Calculated properties

Task: estimate the HSE06 ΔSCF on r²SCAN+rVV10 geometries result for a surface Ti atom (bonded to 5 O, and to N of the adsorbate; 0.4 Å below the adsorbate-free surface's top heavy atom) beside the adsorbed product of the step SiMe3(NMe2) → SiMe3* + NMe2* on pristine anatase TiO2(101) (adsorbed at an areal density of 0.86/nm²) (remark: its lab check passed, but had no case like this; the product may have lower forms; less sure for a transition metal in a compound).
Answer: E_B(Ti 2p3/2) − E_B(substrate Ti 2p3/2) -0.63 eV

Q: What does ωB97M-V/C-PCM//B3LYP-D4 give for the aqueous cleavage of the Si-As bond of SiH2(OH)-AsH2 (a cluster model of arsenic-doped silicon) by water (3 further explicit waters, in pure water, direct path with no adduct) (remark: this method missed its lab check)?
A: The ΔG_RC relative to isolated reactants (T = 25 °C) is 16.3 kJ/mol, the free energy of TS1 with respect to the isolated reactants at 25 °C (Si–O bond forming, Si–As bond breaking, hydrogen transfer) is 76.5 kJ/mol, the G(intermediate) − G(separated reactants) at 25 °C (bond broken, new group on the center) is 50.1 kJ/mol and the ΔG(separated reactants → product complex) at 25 °C is -52.4 kJ/mol.

Task: estimate the HSE06 on r²SCAN geometries (VASP) result for carbon on a phosphorus site at a coherent twin boundary (CTB) on (111) in cubic GaP (gallium(III) phosphide) [F-43m, No. 216] (rotational twin, defect charge q = -1) (remark: not checked against measurements; uncertain by about 0.005 eV from the potential step across the fault).
Answer: dopant segregation energy at the site closest to the fault plane, taken from the side of the polar fault with the lower dopant energy, negative values meaning segregation is favored 0.033 eV and dopant segregation energy at the most favorable site near the fault, taken from the side of the polar fault with the lower dopant energy, negative values meaning segregation is favored 0.001 eV

Q: What does DFT-HSE06 give for Au on Ga's site in α-Ga2O3 [R-3c] (remark: spin-orbit coupling matters here, and is left out; less sure for a partly filled d or f shell; the host's gap may be too narrow)?
A: The (-/2-) defect level above the top of the valence band is 3.52 eV and the (-/2-) defect level below the bottom of the conduction band is 1.11 eV.

Task: estimate the PBEsol on r²SCAN+rVV10 geometries result for perovskite SrHfO3 with 1 V_Sr + 1 V_O per 8 f.u. (lowest-energy configuration found, zero stress, space group Pm, pseudocubic axes with a ≤ b ≤ c) (remark: this method missed its lab check).
Answer: a-axis high-frequency permittivity ε_∞ 4.31, b-axis optical permittivity 4.33 and optical-frequency dielectric constant for E ∥ c 4.20

Q: What does B2GP-PLYP-D3(BJ)//ωB97X-D3(BJ) give for dissociative electron attachment to gas-phase ZnCl(NSi2H6) producing ZnCl⁻ and NSi2H6 (remark: not checked against measurements)?
A: The thermochemical onset at 0 K is 1.85 eV.

Q: What does DFT-PBEsol give for tetragonal WSi2 (tungsten silicide) [I4/mmm, No. 139] (C11b-type structure)?
A: The cell length a is 3.203 Å and the unit-cell edge length c is 7.816 Å.
In experiments on WSi2 (I4/mmm), a = 3.212, c = 7.88 Å (tetragonal).

Q: What does DFT-HSE06 give for Au_{i} in tetragonal stannous oxide (remark: a lower state may be missing; a further charge may be stable; this method missed its lab check)?
A: The most positive stable charge state is 1 e and the lower limit of the stable charge states is 0.00 e.

Task: estimate the RPBE//r²SCAN+rVV10 result for the etch step (*C)2SiH2 + H(g) → (*C)SiH3 + *C• (H• breaking the Si-C back bond, from the Si side; once the site has reacted with 1 H2) on 4H-SiC(0001) slab whose top-layer Si atoms are each capped with a single H (0.98 nm² surface cell) (remark: not checked against measurements; on the hexagonally stacked one of this polytype's two terraces).
Answer: reactant adsorption energy (negative if bound) 0.08 eV

Task: estimate the r²SCAN+rVV10 result for an Ir adatom on a free-standing 1H-MoS2 monolayer with a single top-side S vacancy, biaxially stretched by 4% (remark: this method missed its lab check).
Answer: maximum binding energy over all sites, relative to the free atom (positive = bound) 5.99 eV, energy of the transition state for crossing the sheet, with the free atom as zero -3.69 eV, energy at the most stable site relative to bulk Ir 1.60 eV, energy relative to bulk Ir at the transition state for passing through 3.89 eV, energy at the most stable site relative to an adatom on the pristine sheet -2.52 eV and energy difference between the penetration transition state and an adatom on the pristine sheet, positive if the transition state is higher -0.23 eV

Task: estimate the r²SCAN+rVV10 result for Ir/1H-WSe2 free-standing monolayer with two adjacent top-face Se monovacancies (one Ir atom) (remark: this method missed its lab check).
Answer: maximum binding energy over all sites, relative to the free atom (positive = bound) 6.23 eV, energy of the transition state for crossing the sheet, with the free atom as zero -2.58 eV, energy at the most stable site relative to bulk Ir 1.35 eV, energy relative to bulk Ir at the transition state for passing through 5.01 eV, energy at the most stable site relative to an adatom on the pristine sheet -3.68 eV and energy difference between the penetration transition state and an adatom on the pristine sheet, positive if the transition state is higher -0.03 eV

Q: What does DFT-HSE06 give for Si_{i} in zinc-blende Si0.5Ge0.5 (atomically ordered alloy, Q = +1, spin state S = 1/2, point symmetry ≈ C1) (remark: this charge is never the stable one; sensitive to the k-mesh)?
A: The net unpaired spin on all germanium atoms combined is 0.36 electrons and the net unpaired spin on all silicon atoms combined is 0.64 electrons.

Q: What does r²SCAN+rVV10 give for the reaction NH2* + H* → NH* + H2(g) (elimination from an adsorbed fragment; the group's H leaves with the other site's H) at two neighbouring top atoms (Al-NH2 and Al-H) on AlN(0001) with H background coverage around the reaction site (0.75 ML H coverage, 1.00 nm² surface cell) (remark: the surface rearranged as it relaxed)?
A: The zero-point energy correction to the activation energy is -0.11 eV and the ΔZPE of reaction (to separated products) is -0.24 eV.

Q: What does binary-encounter-Bethe (BEB) theory on Hartree-Fock orbitals with an ωB97M-V threshold give for gaseous Pt(CO)2(CNMe) (name: dicarbonyl(methyl isocyanide)platinum) (remark: not checked against measurements; Hartree-Fock's electronic state may differ from DFT's)?
A: The peak total electron-impact ionisation cross-section is 17.6 Å² and the E(σ_max) for electron-impact ionization is 84 eV.

Task: estimate the PBEsol ΔSCF on r²SCAN+rVV10 geometries result for a surface Ru atom (bonded to H, 6 Al and 4 Ru, and to C of the adsorbate; 0.1 Å above the adsorbate-free surface's top heavy atom; one of 2 alike) beside reacted Ru(EtCp)2 (split into C14H17Ru (on Al and Ru) and H (on Ru)) on bare (110) face of RuAl (adsorbed at an areal density of 1.00/nm²) (remark: its lab check passed, but had no case like this; other products may be lower).
Answer: E_B(Ru 3d5/2) − E_B(substrate Ru 3d5/2) 0.19 eV

Q: What does transition-state theory on r²SCAN+rVV10 give for bis(ethylcyclopentadienyl)ruthenium adsorbed on a full inhibitor layer of trichloro(propyl)silane (bound by Si(nPr)Cl3 + H* → SiC3H7Cl2* + HCl; 2.6 per nm²) on amorphous Si3N4 film surface with NH2 and NH site densities of 4.3 and 4.3 nm⁻², respectively (surface cell area 1.16 nm², p = 10 Pa) (remark: not checked against measurements; one patch of a glass that a learned potential made; the slab has a lower form; with estimated vibrations)?
A: The log10 θ_mol,eq (fractional, non-reactive) at 250 °C is -7.0.

Q: What does HSE06+D3(BJ)//r²SCAN+rVV10 give for a 4-atom Pd cluster on bare GaN(10-10) (unreacted with the surface) (remark: the same calculation in r2SCAN+rVV10 missed its lab check)?
A: The energy of the heaped or upright form less the flat-lying form is 0.36 eV.

Q: What does r²SCAN+rVV10//rev-vdW-DF2 give for PH2* → PH* + H* on the Mo/N-terminated β-Mo2N(001) surface (remark: the same calculation in rev-vdW-DF2 missed its lab check; the saddle is mainly another motion than the bond's breaking)?
A: The barrier height from the adsorbed reactant to the transition state is 0.03 eV.

Task: estimate the r²SCAN+rVV10 result for a free-standing (110) film of 12 cation layers cut from tetragonal (P42/nmc) HfO2 (indexed on a 3.6 × 3.6 × 5.2 Å cell, bare) (remark: the same calculation in HSE06 missed its lab check; it may have no barrier to the lower form; only metastable; the k-mesh can miss a band edge).
Answer: IP (bulk VBM, average of both sides) 8.24 eV

Task: estimate the PBEsol ΔSCF on HSE06 geometries result for a Si atom (bonded to 1 O at 1.64 Å, 2 N at 1.76 Å and 1 C at 1.87 Å; 0.8 Å into the 4H-SiC from the interface) in a stack of nitrided SiO2 on 4H-SiC(11-20) (remark: atoms' shifts narrowly missed their lab check; one small model of the interface; the frozen core made Si's shifts 12% too large in test molecules).
Answer: Si 2p binding energy shift relative to the average inside the 4H-SiC 1.12 eV, initial-state Si 2p CLS relative to the 4H-SiC interior mean 0.61 eV and final-state screening component of the Si 2p XPS shift from the mean line in the bulk-like region of the 4H-SiC 0.51 eV

Task: estimate the HSE06 on r²SCAN geometries result for an O atom (bonded to 2 In and 2 Ga; 3.74 Å from the defect) at an O vacancy holding one H (charge +1; as H on metal; the missing O was bonded to 1 In, 1 Ga and 1 Zn; nearest metals Ga at 1.7 Å, Zn at 1.9 Å, In at 2.9 Å, Zn at 3.5 Å and Ga at 3.5 Å) in non-crystalline In–Ga–Zn oxide with [In]:[Ga]:[Zn] = 1:2:1 (remark: such values missed their lab check; a learned potential made the glass; includes a lasting rearrangement of the glass).
Answer: ¹⁷O quadrupolar coupling constant C_Q 2.42 MHz

Task: estimate the r²SCAN ΔSCF on r²SCAN+rVV10 geometries result for a Cl atom (in Cl3Si; bonded to Si; one of 2 alike) of reacted SiCl4 (split into Cl3Si (on O and Zn) and Cl (on Ga)) on bare non-crystalline InGaZnO4 (adsorbed at an areal density of 0.86/nm²) (remark: not checked against measurements; one small patch, and a learned potential made the glass; other products may be lower).
Answer: Cl 2p3/2 core-level shift (CLS) from the line of Cl bound to Si in gas-phase SiCl4 -0.83 eV, initial-state term of ΔE_B(Cl 2p3/2) relative to Cl attached to Si in SiCl4 gas 0.19 eV and screening contribution to the Cl 2p3/2 binding energy shift with respect to Cl bound to Si in gaseous SiCl4 -1.02 eV

Task: estimate the scalar-relativistic CCSD(T) result for a pair of neutral Fe and As atoms in vacuum (lowest-energy electronic solution found, head-on encounter, energy as E_CM) (remark: not checked against measurements).
Answer: r_min(E = 1 eV) 1.783 Å, r_min(E = 3 eV) 1.666 Å, r_min(E = 10 eV) 1.474 Å, r_min(E = 30 eV) 1.258 Å, r_min(E = 300 eV) 0.783 Å and r_min(E = 1000 eV) 0.550 Å

Q: What does RPBE on r²SCAN+rVV10 geometries give for a wurtzite Al0.67Sc0.33N(0001) thin-film capacitor with its top and bottom Al(111) electrodes shorted together (8 cation planes thick, ordered alloy with zigzag chains of the rarer cation, fcc Al strained to fit the film, abrupt single-domain model, with 2/3 N added for each outermost cation at its top interface) (remark: not checked against measurements; an electrode reconstructed; such voltages were far off in lab checks, mostly with the wrong sign)?
A: The built-in voltage V_bi (top minus bottom electron barrier, D = 0) is -0.02 V.

Q: What does PBE0-D3(BJ)//ωB97X-D3(BJ) give for the dissociation of gaseous AlH2(SiH3) into AlH2 and SiH3 (remark: not checked against measurements)?
A: The BDE at 0 K is 2.86 eV.

Q: What does DFT-HSE06 give for oxygen vacancy in TiN(001)/monoclinic HfO2(010)/TiN(001) capacitor stack with 7.5 nm⁻² of additional oxygen (within the monoclinic HfO2 layer, d = 4.1 Å from the electrode's outermost plane, interface 1, 3 Hf neighbours, 9.4×10¹³ cm^-2) (remark: one site in one model; the defect moves or rebonds away from this site; includes another atom's leaving its site; only metastable here; includes a wider rearrangement of the stack; only its sign was checked against measurements)?
A: The Δφ_bn (positive if EWF rises) is -0.26 eV.

Q: What does LAK on r²SCAN geometries give for an O atom (bonded to 1 In, 2 Ga and 1 Zn at 1.88 to 2.14 Å) in non-crystalline In–Ga–Zn oxide with [In]:[Ga]:[Zn] = 2:2:1 (pristine, quenched model 1) (remark: such values missed their lab check; a learned potential made the glass)?
A: The ¹⁷O quadrupolar coupling constant C_Q is 1.93 MHz.

Task: estimate the DFT-PBEsol result for diffusion of the Cr_{Rh}-V_{Rh} complex in Rh (metallic rhodium) (path: the lowest for long-range travel) (remark: this method missed its lab check).
Answer: minimum eigenvalue of ΔP_ij = P_ij(saddle) − ⟨P_ij(ground state)⟩, averaged over orientations, P being the elastic dipole tensor (positive for expansion) 0.9 eV, intermediate principal value of the saddle-point elastic dipole tensor relative to the orientation-averaged ground state (positive = expansive) 1.0 eV and largest eigenvalue of ΔP_ij = P_ij(saddle) − ⟨P_ij(ground state)⟩ averaged over orientations (positive for lattice expansion) 11.2 eV

Task: estimate the DFT-r2SCAN result for the coherent twin boundary with (111) as the twin plane in cubic C (carbon) [Fd-3m, No. 227] (3% compressive strain normal to the plane, including the work done against the constant normal stress, periodic repeat of 36 Å) (remark: not checked against measurements; a shift away from the gap comes only from the repetition).
Answer: theoretical decrease in band gap -0.047 eV, valence band edge shift with respect to the perfect crystal -0.016 eV and conduction-band-edge shift with respect to the defect-free crystal, ΔE_CBM 0.031 eV

Q: What does DFT-r2SCAN give for an O atom (bonded to 3 In at 2.09 to 2.21 Å) in non-crystalline In-Ga oxide of metal composition In:Ga = 3:1 (pristine, quenched model 3) (remark: such values missed their lab check; a learned potential made the glass)?
A: The ¹⁷O quadrupolar coupling constant C_Q is 4.83 MHz and the quadrupolar asymmetry parameter η_Q is 0.72.

Task: estimate the ωB97M-V/SMD//B3LYP-D4 with no outer waters result for the aqueous conversion of [CoF6]³⁻ (octahedral, singlet) to [CoF6]³⁻ (octahedral, quintet) (remark: not checked against measurements; a species may have a lower form).
Answer: ΔG° at 25 °C -8.5 kJ/mol

Task: estimate the DFT-r2SCAN result for a-Al2O3/a-InGaZn4O7 interface with a nearby oxygen vacancy (0.4 Å into the amorphous Al2O3 from interface 2, total charge +2, reaction: H in the O vacancy + H on a nearby anion → the vacancy + H2) (remark: one path at one site in one model; an end point may not be fully relaxed; more than one step, with one saddle converged; only H's modes are counted; not checked against measurements).
Answer: ZPE correction to the forward barrier (H) -0.110 eV, zero-point energy contribution to the forward reaction barrier for deuterium -0.078 eV, ΔZPE of the reverse barrier with hydrogen -0.025 eV, ZPE(transition state) − ZPE(final state) for deuterium -0.018 eV, ZPE correction to the reaction energy (H) -0.085 eV and ZPE correction to the reaction energy (D) -0.060 eV